Calculated properties

compound  symmetry  system  functional  remark  result
TlLuO2  R-3m  -  r²SCAN  -  calculated density 10.59 g/cm^3; energy relative to the most stable decomposition products 104 meV atom⁻¹; E_coh per atom 5.58 eV/atom
B6YZr2 (10-12) surface  P6/mmm  -  r²SCAN  -  work function 3.61 eV
Al3NbO20Ta2Ti4  Cm  -  r2SCAN with the gap of HSE06, with independent particles  -  k (film, λ = 193 nm) 1.18; index of refraction of the film at 193 nm 2.18
Ba2HfO6Sc  Fm-3m  -  r²SCAN  -  calculated density 6.75 g/cm^3; energy relative to the most stable decomposition products 48 meV atom⁻¹; E_coh per atom 6.50 eV/atom; electronic DOS g(EF) 0.44 per eV per atom
Ca4IrLa  I4/m  -  r²SCAN  -  volume 37.8 A^3/atom
As2K2Mg4Si  I4/mmm  temperature: 300  Boltzmann equation in PET-MAD, on a structure that the potential relaxed and DFT didn't  -  off-diagonal fraction κOD/κL at 300 K (phonon Boltzmann transport, MLFF) 3.77 %; fraction of the scattering of heat-carrying phonons arising from four-phonon (4ph) processes at 300 K in a Boltzmann transport calculation with a machine learning interatomic potential (MLIP) 11.7 %; MFP below which phonons contribute 50% of κ_lat at 300 K (ML potential, BTE) 26.7 nm; lattice thermal conductivity along the a axis at 300 K from the Boltzmann transport equation with a machine learning interatomic potential 6.04 W/m·K; bb component of the lattice thermal conductivity tensor at 300 K (BTE with MLIP force constants) 6.04 W/m·K; c-axis lattice thermal conductivity at 300 K from the Boltzmann transport equation with a machine-learned potential 1.63 W/m·K
CaZnAlSbO6  P42/n  -  r2SCAN, harmonic  -  r2SCAN-calculated lowest optical vibrational frequency at Γ (minus sign for imaginary modes) 74 cm⁻¹; r2SCAN frequency of the highest-lying Γ phonon before the LO-TO correction 748 cm⁻¹; lowest cell-doubling phonon frequency (r2SCAN, negative if imaginary) 74 cm⁻¹; wavenumber of the largest imaginary mode at the r²SCAN level (written as negative, 0 if absent) 0 cm⁻¹; r²SCAN maximum phonon frequency ω_max 780 cm⁻¹; ⟨ωph⟩ (r2SCAN) 384 cm⁻¹
AuPt3Sc4  Im-3m  -  r²SCAN  -  calculated density 11.04 g/cm^3; energy relative to the most stable decomposition products 18 meV atom⁻¹; E_coh per atom 5.74 eV/atom; electronic DOS g(EF) 0.58 per eV per atom
Ti2V2W2Zn  I4/mmm  -  LDA  -  E_form -0.10 eV/atom
orthorhombic Gd2O5Ti  -  -  Boltzmann equation in r2SCAN  without scattering by spins  κph anisotropy ratio (max/min, 300 K, r2SCAN-BTE) 1.78; minimum principal component of κph(300 K) from the BTE at the r²SCAN level 5.25 W/m·K; directionally averaged lattice contribution to the thermal conductivity at 300 K (DFT, r2SCAN) 6.7 W/m·K
LiBeF3 (lithium trifluoroberyllate)  C2/c  -  HSE06  -  calculated direct band gap 10.71 eV
Br3Cl3Na2Sn2 (01-12) surface  R3  -  r2SCAN+rVV10  -  E_surf 0.16 J/m2